Calculations on Ni₄Pd (R-3m) (spin-restricted) with PBEsol (remark: doubtful) yield a cell length c of 30.28 Å.

With PBEsol, we obtain for PbGe₂C (R3m) (+1.6% (11-20) biaxial strain) a cell length c of 19.42 Å, a crystal density of 7.164 g/cm^3, a nearest-neighbor distance averaged over all atoms of 2.188 Å, a smallest first-neighbour distance of carbon of 1.979 Å, a maximum distance from C to its first-shell neighbors of 1.979 Å and a (11-20) out-of-plane strain of -0.846 %.